{"formula": "ScTlSe2", "sg": "R-3m", "xc": "PBEsol", "hole mass (harmonic mean over directions) [m_e]": 0.212}
{"formula": "rhombohedral Al2Te6Zn3", "sg": "R3", "xc": "PBEsol", "hole mass (harmonic mean over directions) [m_e]": 0.590}